{"compound": "trigonal NbMo2SiC4", "space_group": "P3m1", "system": "ordered, space group P3m1, 30% unlike pairs", "method": "PET-OMat-S (machine-learned potential)", "B_0 [GPa]": 198}
{"compound": "tetragonal MnFe5Ga4", "space_group": "P4/mmm", "method": "PBEsol", "B_0 [GPa]": 205}
{"compound": "tetragonal Ca3Ag2Ga", "space_group": "P4/mmm", "method": "PET-OMat-S (machine-learned potential)", "B_0 [GPa]": 37}
{"compound": "Li2MgSiTe4", "space_group": "I-4", "system": "on the lattice of Li2MgGeTe4", "method": "PBEsol", "B_0 [GPa]": 25}
{"compound": "rhombohedral MoS2 (molybdenum disulphide)", "space_group": "R-3m", "experiment": "MoS2 (P63/mmc): bulk modulus = 53.4 GPa", "method": "rVV10", "B_0 [GPa]": 49}
{"compound": "Ge4SO7", "space_group": "R3", "method": "MACE-MPA-0 (machine-learned potential)", "B_0 [GPa]": 183}
{"compound": "TiRhPtCu", "space_group": "Pmmm", "method": "HSE06", "B_0 [GPa]": 224}
{"compound": "NiAs-type platinum monobismuthide", "space_group": "P6_3/mmc", "method": "r²SCAN", "B_0 [GPa]": 119}
{"compound": "CaPdInGe", "space_group": "R3m", "method": "PET-MAD-S 1.6 (machine-learned potential)", "B_0 [GPa]": 58}
{"compound": "orthorhombic CoNi7B4", "space_group": "Cmm2", "method": "PBEsol", "B_0 [GPa]": 281}
{"compound": "hexagonal Co4PtCu", "space_group": "P-6", "method": "EAM (force field)", "B_0 [GPa]": 191}
{"compound": "monoclinic Pb2CoWO6 (lead cobalt tungstate)", "space_group": "C2/m", "method": "CHGNet 0.3.0 (machine-learned potential)", "B_0 [GPa]": 119}
{"compound": "ZrNb3Pt8", "space_group": "Immm", "method": "PBEsol", "B_0 [GPa]": 247}
{"compound": "orthorhombic Co2Pd2Cu3", "space_group": "Imm2", "method": "EAM (force field)", "B_0 [GPa]": 142}
{"compound": "tetragonal MnIrPt6", "space_group": "I4/mmm", "method": "SevenNet-l3i5 (machine-learned potential)", "B_0 [GPa]": 270}
{"compound": "trigonal CuAlF6", "space_group": "P-3", "method": "SevenNet-l3i5 (machine-learned potential)", "B_0 [GPa]": 35}